Task: estimate the r2SCAN result for Lu2Ni2In (#65) (with the a axis shorter than b) (remark: not checked against measurements).
Answer: share of the projected density of states at the Fermi level (Lu s orbitals) 5 %, share of the projected density of states at the Fermi level (Lu p orbitals) 2 %, share of the projected density of states at the Fermi level (Lu d orbitals) 35 %, share of the projected density of states at the Fermi level (Ni s orbitals) 3 %, share of the projected density of states at the Fermi level (Ni p orbitals) 3 % and share of the projected density of states at the Fermi level (Ni d orbitals) 32 %